Computed values

Bi<sub>2</sub>O<sub>2</sub>Te (space group I4/mmm, tetragonal) was studied in DFT (r2SCAN), where its strong-absorption onset (α = 10 μm⁻¹) equals 1.675 eV, its reflectance R at λ = 589 nm equals 40.62 %, its refractive index at a wavelength of 589 nm equals 4.313, its k at 589 nm equals 0.908, its refractive index at a wavelength of 193 nm equals 1.247 and its k at 193 nm equals 1.945.

wolframite InTaO4 (space group P2/c) (+2% biaxial strain in the (010) plane, other dimensions held) was studied in DFT (PBEsol), where its strong-absorption onset (α = 10 μm⁻¹) equals 3.841 eV, its reflectance R at λ = 589 nm equals 16.93 %, its refractive index at a wavelength of 589 nm equals 2.398, its k at 589 nm equals 0.000, its refractive index at a wavelength of 193 nm equals 1.689 and its k at 193 nm equals 1.510.

Within r2SCAN+D3(BJ), HfS<sub>2</sub> (space group P-6m2, hexagonal) is found to have a strong-absorption onset (α = 10 μm⁻¹) of 1.919 eV, a reflectance R at λ = 589 nm of 30.93 %, a refractive index at a wavelength of 193 nm of 2.441 and a k at 193 nm of 1.655. Experiment gives HfS2 (P-3m1) a refractive index of 2.49.

Sn3Ge5Te8 (space group Cm) was studied in DFT (PBEsol), where its strong-absorption onset (α = 10 μm⁻¹) equals 0.687 eV, its reflectance R at λ = 589 nm equals 77.60 %, its refractive index at a wavelength of 589 nm equals 2.779, its k at 589 nm equals 5.945, its refractive index at a wavelength of 193 nm equals 1.202 and its k at 193 nm equals 1.983.

CaB<sub>2</sub>O<sub>4</sub> (space group Cccm, orthorhombic) was studied in DFT (PBEsol), where its strong-absorption onset (α = 10 μm⁻¹) equals 7.788 eV, its reflectance R at λ = 589 nm equals 7.820 %, its refractive index at a wavelength of 589 nm equals 1.776, its k at 589 nm equals 0.000, its refractive index at a wavelength of 193 nm equals 2.010 and its k at 193 nm equals 0.058.

Within DFT (r2SCAN), SbSeBr (space group P3m1) is found to have a strong-absorption onset (α = 10 μm⁻¹) of 2.072 eV, a reflectance R at λ = 589 nm of 34.77 %, a refractive index at a wavelength of 589 nm of 3.806, a k at 589 nm of 0.491, a refractive index at a wavelength of 193 nm of 0.894 and a k at 193 nm of 1.821.

AgAlO2 (space group Pna21) (+1.5% uniaxial strain along [010], other dimensions held) was studied in hybrid DFT (HSE06), where its strong-absorption onset (α = 10 μm⁻¹) equals 4.944 eV, its reflectance R at λ = 589 nm equals 9.346 %, its refractive index at a wavelength of 589 nm equals 1.881, its k at 589 nm equals 0.000, its refractive index at a wavelength of 193 nm equals 2.085 and its k at 193 nm equals 0.514.

Within hybrid DFT (HSE06), PbSn<sub>3</sub>O<sub>8</sub> (space group Pm, monoclinic) ((001) in-plane biaxial strain of +2%, no out-of-plane cell relaxation) is found to have a strong-absorption onset (α = 10 μm⁻¹) of 2.920 eV, a reflectance R at λ = 589 nm of 16.72 %, a refractive index at a wavelength of 589 nm of 2.378, a k at 589 nm of 0.108, a refractive index at a wavelength of 193 nm of 2.064 and a k at 193 nm of 0.731.

Within rev-vdW-DF2, SnMgSSe (space group P6<sub>3</sub>mc, hexagonal) (fixed CdSnSSe cell) is found to have a strong-absorption onset (α = 10 μm⁻¹) of 2.028 eV, a reflectance R at λ = 589 nm of 32.80 %, a refractive index at a wavelength of 589 nm of 3.574, a k at 589 nm of 0.594, a refractive index at a wavelength of 193 nm of 1.537 and a k at 193 nm of 1.813.

Within DFT (PBEsol), In<sub>2</sub>Ba<sub>3</sub>O<sub>6</sub> (space group I4/mmm, tetragonal) ((001) in-plane biaxial strain of -2.4%, no out-of-plane cell relaxation) is found to have a strong-absorption onset (α = 10 μm⁻¹) of 3.749 eV, a refractive index at a wavelength of 589 nm of 2.195, a k at 589 nm of 0.369, a refractive index at a wavelength of 193 nm of 2.422 and a k at 193 nm of 1.128.

Within DFT (PBEsol), Li<sub>2</sub>Ge<sub>2</sub>S<sub>3</sub> (space group C2/m, monoclinic) is found to have a strong-absorption onset (α = 10 μm⁻¹) of 1.754 eV, a reflectance R at λ = 589 nm of 40.13 %, a refractive index at a wavelength of 589 nm of 4.067, a k at 589 nm of 1.223, a refractive index at a wavelength of 193 nm of 1.609 and a k at 193 nm of 1.785.

Ga2Al4As3Sb3 (space group P3m1) was studied in CAM-B3LYP, where its strong-absorption onset (α = 10 μm⁻¹) equals 4.415 eV, its reflectance R at λ = 589 nm equals 21.50 %, its refractive index at a wavelength of 589 nm equals 2.729, its k at 589 nm equals 0.000, its refractive index at a wavelength of 193 nm equals 4.179 and its k at 193 nm equals 1.863.

Within hybrid DFT (HSE06), 4H-ZnS ((11-20) in-plane biaxial strain of +1%) is found to have a strong-absorption onset (α = 10 μm⁻¹) of 4.679 eV, a reflectance R at λ = 589 nm of 15.48 %, a refractive index at a wavelength of 589 nm of 2.298, a k at 589 nm of 0.000, a refractive index at a wavelength of 193 nm of 2.940 and a k at 193 nm of 1.200. In the lab, unstrained ZnS (phase not stated) shows a refractive index of 2.356 (298 K).

cubic perovskite NbKO<sub>3</sub> (uniaxially strained by +3% along [001], zero transverse strain) was studied in AK13, where its strong-absorption onset (α = 10 μm⁻¹) equals 2.636 eV, its reflectance R at λ = 589 nm equals 21.17 %, its refractive index at a wavelength of 589 nm equals 2.704, its k at 589 nm equals 0.000, its refractive index at a wavelength of 193 nm equals 1.638 and its k at 193 nm equals 0.725. As measured, unstrained NbKO3 (Amm2) has a refractive index of 2.2 (single crystal, at 633 nm).

alpha-Li<sub>3</sub>N was studied in B1WC, where its strong-absorption onset (α = 10 μm⁻¹) equals 2.757 eV, its reflectance R at λ = 589 nm equals 18.16 %, its refractive index at a wavelength of 589 nm equals 2.485, its k at 589 nm equals 0.002, its refractive index at a wavelength of 193 nm equals 1.009 and its k at 193 nm equals 0.537. In experiments on it, the refractive index is 2.12 (at 589 nm).

Within DFT (r2SCAN), GaY<sub>6</sub>ScN<sub>8</sub> (space group P3m1, trigonal) (fixed ScIn<sub>6</sub>GaN<sub>8</sub> cell) is found to have a strong-absorption onset (α = 10 μm⁻¹) of 3.589 eV, a reflectance R at λ = 589 nm of 20.72 %, a refractive index at a wavelength of 589 nm of 2.671, a k at 589 nm of 0.000, a refractive index at a wavelength of 193 nm of 2.432 and a k at 193 nm of 1.832.

PbLa<sub>2</sub>I<sub>2</sub> (space group R-3m, rhombohedral) was studied in evGW0@r2SCAN, where its strong-absorption onset (α = 10 μm⁻¹) equals 1.055 eV, its reflectance R at λ = 589 nm equals 27.87 %, its refractive index at a wavelength of 589 nm equals 2.608, its k at 589 nm equals 1.202, its refractive index at a wavelength of 193 nm equals 1.632 and its k at 193 nm equals 1.756.

Within M06, Pb<sub>3</sub>CdSSe<sub>3</sub> (space group Amm2, orthorhombic) (Pm atomic arrangement) is found to have a strong-absorption onset (α = 10 μm⁻¹) of 2.496 eV, a reflectance R at λ = 589 nm of 36.89 %, a refractive index at a wavelength of 589 nm of 4.087, a k at 589 nm of 0.155, a refractive index at a wavelength of 193 nm of 0.883 and a k at 193 nm of 2.042.

Ga<sub>2</sub>CuPSe<sub>2</sub> (space group I-4m2, tetragonal) was studied in DFT (PBEsol), where its strong-absorption onset (α = 10 μm⁻¹) equals 1.554 eV, its reflectance R at λ = 589 nm equals 31.82 %, its refractive index at a wavelength of 589 nm equals 3.401, its k at 589 nm equals 0.765, its refractive index at a wavelength of 193 nm equals 1.903 and its k at 193 nm equals 2.599.

rhombohedral BiAgSe<sub>2</sub> (space group R-3m, rhombohedral) was studied in hybrid DFT (HSE06), where its strong-absorption onset (α = 10 μm⁻¹) equals 1.914 eV, its reflectance R at λ = 589 nm equals 46.98 %, its refractive index at a wavelength of 589 nm equals 5.219, its k at 589 nm equals 0.835, its refractive index at a wavelength of 193 nm equals 0.946 and its k at 193 nm equals 1.528.

NaF<sub>5</sub> (space group I4<sub>1</sub>/amd, tetragonal) (P = 5 GPa) was studied in GW (G0W0 from r2SCAN), where its strong-absorption onset (α = 10 μm⁻¹) equals 2.164 eV, its reflectance R at λ = 589 nm equals 48.97 %, its refractive index at a wavelength of 589 nm equals 5.657, its k at 589 nm equals 0.151, its refractive index at a wavelength of 193 nm equals 0.253 and its k at 193 nm equals 0.596.

Within DSH, CO<sub>2</sub> (space group P4<sub>2</sub>/mnm, tetragonal) (P = 8 GPa) (remark: doubtful: the result may have an error that comes from the set-up or the analysis) is found to have a strong-absorption onset (α = 10 μm⁻¹) of 12.57 eV, a reflectance R at λ = 589 nm of 4.463 %, a refractive index at a wavelength of 589 nm of 1.536 and a refractive index at a wavelength of 193 nm of 1.607. In experiments on CO2 (cubic) at ambient pressure, the refractive index is 1.4 (at 589 nm, solid CO2).

Within r2SCAN+D3(BJ), CdAs<sub>2</sub> (space group I4<sub>1</sub>22, tetragonal) ((110) in-plane biaxial strain of -1%) is found to have a strong-absorption onset (α = 10 μm⁻¹) of 1.907 eV, a reflectance R at λ = 589 nm of 43.27 %, a refractive index at a wavelength of 589 nm of 4.699, a k at 589 nm of 0.810, a refractive index at a wavelength of 193 nm of 1.301 and a k at 193 nm of 2.267.

Within DD-PBE0, KCN (space group Cc) (at 1 GPa) is found to have a strong-absorption onset (α = 10 μm⁻¹) of 10.54 eV, a reflectance R at λ = 589 nm of 3.186 %, a refractive index at a wavelength of 589 nm of 1.435, a k at 589 nm of 0.000, a refractive index at a wavelength of 193 nm of 1.506 and a k at 193 nm of 0.000. In experiments on KCN (Fm-3m) at ambient pressure, the refractive index is 1.41 (single crystal, at 589 nm, 298 K).